oxygen vacancy with added NH near the interface of monoclinic HfO$_2$(001) on amorphous SiO$_2$, 2.0 Å from interface 1 on the amorphous SiO$_2$ side / DFT-HSE06 (remark: one site in one model; includes a wider rearrangement of the stack; not checked against measurements) / binding energy (positive if bound) relative to a free NH radical (Fermi level at the VBM of monoclinic HfO2) 4.25 eV